crystal & system & theory & remark & high-frequency dielectric constant along a & relative permittivity at optical frequencies for E ∥ b & clamped-ion dielectric constant in the c direction \\
\hline
rutile-type TiO₂–SnO₂ superlattice with (001) interfaces & 7 and 1 cation planes in turn, stress-free, space group Pmna, the ideal rutile cell's axes a ≤ b & GGA-PBEsol & the same calculation in PBEsol on the r2SCAN+rVV10 structure missed its lab check & 6.68 & 6.68 & 7.94 \\